DFT results

| compound | symmetry | case | functional | remark | surface energy per unit area [J m⁻²] |
|---|---|---|---|---|---|
| In2Sn (10-13) surface | P-3m1 | - | r²SCAN+rVV10 | - | 0.37 |
| Li4Nd3Ge4 | Immm | (121) surface | r²SCAN | - | 1.08 |
| V6MnFe3 (01-15) surface | R-3m | - | r²SCAN | - | 2.53 |
| chalcopyrite BeGeN2 (1 1 0) surface | - | - | r²SCAN | - | 2.32 |
| RhIrSe3 (1 1 1) surface | P21/c | - | r²SCAN+rVV10 | - | 1.19 |
| Nb4CN3 (10-11) surface | P3m1 | - | PBEsol | - | 2.23 |
| CdZn2I6 (1 3 1) surface | Fdd2 | - | r²SCAN+rVV10 | perhaps lowered by a distortion | 0.22 |
| CaSn(OH)2S2 (01-13) surface | P-3m1 | - | r²SCAN+rVV10 | - | 0.45 |
| ScSbS3 (01-12) surface | R3c | - | r²SCAN | - | 0.40 |
| NiCu4Al5 (1 1 -1) surface | C2/m | spin polarization neglected | r²SCAN | - | 1.66 |
| AgSi2P3 | Cc | (11-1) surface | r²SCAN+rVV10 | may be polar | 0.90 |
| Cs2BeGeTe4 (0 0 1) surface | C2/c | - | r²SCAN+rVV10 | - | 0.22 |
| GaAl2P3 | Amm2 | (101) surface | r²SCAN | may be polar | 1.07 |
| Tl5SrTiTaSe8 | P2 | (110) surface | r²SCAN+rVV10 | - | 0.29 |
| ScSe (10-12) surface | P63/mmc | - | r²SCAN | - | 0.89 |
| LuMgFeO4 (11-20) surface | R3m | - | r²SCAN+U | - | 1.34 |
| Mg4O | R-3m | (01-15) surface | r²SCAN | - | 0.55 |
| Tl3FeS4 (1 1 -1) surface | C2 | - | r²SCAN | - | 0.33 |
| Sr2In3GaAs4 (10-11) surface | P3m1 | - | r²SCAN | may be polar | 0.71 |
| Na12Sr2Ca(CN2)9 (10-12) surface | P-3m1 | - | r²SCAN | - | 1.09 |
| Ca6Pd3RhO12 (1 0 -1) surface | P-1 | - | r²SCAN | - | 0.91 |
| MgHfTeO6 | P42nm | (110) surface | r²SCAN | - | 1.32 |
| Cu2CdGeSeS3 (2 2 1) surface | Cm | - | r²SCAN | - | 0.51 |
| NiAlSi (1 1 1) surface | F-43m | spin polarization neglected | r²SCAN | - | 1.68 |
| CaBeSi (0001) surface | P63/mmc | - | r²SCAN | - | 1.26 |
| Ta3W4GeSi13 (1 1 -3) surface | C2 | - | r²SCAN+rVV10 | - | 2.24 |
| Sr3Mg2CdZn3Sb6 (21-31) surface | P31m | - | r²SCAN | - | 0.44 |
| GaAlBi2 (1 0 2) surface | I-42d | - | r²SCAN+rVV10 | - | 0.55 |
| Te7S (10-10) surface | P3221 | - | r²SCAN+rVV10 | - | 0.20 |
| ErNi6Si4 (30-31) surface | P-6m2 | spin polarization neglected | r²SCAN | - | 1.88 |
| Ir2SnSb (1 2 0) surface | Pmc21 | - | r²SCAN | - | 1.48 |
| YCu2Zn (10-12) surface | P63/mmc | - | r²SCAN | - | 1.36 |